DFT results

According to rev-vdW-DF2, the H-transfer step from adsorbed Ru(OH) to the Ru(0001) surface, Ru(OH)* → RuO* + H* has a stretched O-H bond length in the TS geometry (bond breaking) of 1.39 Å, a ν$_{imag}$ of the transition state (magnitude, slab frozen) of 1359 cm-1, a net charge on the adsorbate at the saddle point (Bader partitioning) of -0.37 e and a zero-point energy contribution to the forward activation barrier of -0.17 eV.